Computed values

an orthorhombic InYO₃(0 0 1) slab (10.9-Å-thick slab) was studied in DFT (LDA), where its electron affinity equals 4.14 eV. Within DFT-r2SCAN, Ir₅Co₃Mo₈ (No. 42) is found to have a theoretical band gap of 0.00 eV. Tin incorporated on the platinum sublattice in MnPt (No. 123) (1-in-16 replacement) was studied in DFT-PBEsol (remark: doubtful: the run may have ended in a false, metastable or unconverged electronic or spin state), where its lattice constant a equals 2.735 Å, its lattice constant c equals 3.755 Å, its mean distance from the doped site to its 12 nearest neighbours equals 2.760 Å and its change in volume per atom equals 1.102 %. Within DFT-r2SCAN, a neutral vanadium monovacancy in VMgGe (No. 129) (vs. pure elements, 24 atoms/cell) is found to have a formation energy of 2.10 eV. a Zn₂PtZr(1 1 0) slab (No. 216) (8.9-Å-thick slab) was studied in DFT-PBEsol, where its work function equals 4.19 eV. Pd₂Sc₃ (No. 123) was studied in N12 (remark: doubtful: it includes the strain energy of another functional's geometry), where its formation energy equals -0.62 eV per atom. Sr3Mg3Ga8 (C2/m) was studied in DFT-r2SCAN, where its lattice constant a equals 14.52 Å, its lattice constant b equals 10.02 Å and its lattice constant c equals 4.475 Å. an ordered Hg₀.₂₅Zn₀.₇₅Te(0 1 0) slab (No. 8) (4.4-Å-thick slab) was studied in DFT-r2SCAN, where its theoretical band gap equals 2.21 eV. Copper incorporated on the nickel sublattice in B20 NiSi (1-in-16 replacement) was studied in DFT-r2SCAN (remark: doubtful: the average over energy may be far from the value at the Fermi level itself, and can even change the other way), where its density of states within about 0.4 eV of the Fermi level equals 0.353 states/eV per atom. Sr₂GeO₄ (No. 14) was studied in AM05, where its theoretical widest gap near the Fermi level equals 3.829 eV and its theoretical gap between filled and empty levels equals 3.829 eV. Within HSE03+SOC, a CuIr₂Sc₃(1 1 0) slab (No. 123) (4.4-Å-thick slab) (remark: doubtful: it includes the strain energy of another functional's geometry) is found to have a surface energy of 1.56 J/m². Within SOGGA11, Ca substituting for Ba in Ba2Au3SnSb4 (C222) (1 in 6) (remark: doubtful: it includes the strain energy of another functional's geometry) is found to have a substitution energy of 0.97 eV. Within DFT (LDA), an Al₄NP₃(11-20) slab (No. 160) (5.5-Å-thick slab) (remark: doubtful: it includes the strain energy of another functional's geometry) is found to have a surface energy of 0.93 J/m². Within DFT-PBEsol, a neutral aluminum monovacancy in AlNb₈ (No. 69) (aluminum-rich, 36 atoms/cell) is found to have a formation energy of 3.54 eV. A neutral lithium interstitial defect in PdNa₂O₃ (No. 12) (calculated in a cell of 36 atoms) was studied in DFT-HSE06, where its theoretical widest gap near the Fermi level equals 1.899 eV, its theoretical gap between filled and empty levels equals 1.899 eV, its net spin moment of the cell equals 1 μB and its largest spin moment on one atom equals 0.599 μB. Hf3ZrCo2 (Pmc21) was studied in DFT-r2SCAN, where its density of states within about 0.4 eV of the Fermi level equals 0.686 states/eV per atom.